Task: estimate the r2SCAN+rVV10 result for isolated Sr atom on a suspended pristine 1T-TiS2 monolayer (where it lands) (remark: the spin state depends on the k-mesh).
Answer: Hirshfeld moment of Sr 0.00 μB and net spin moment 0.96 μB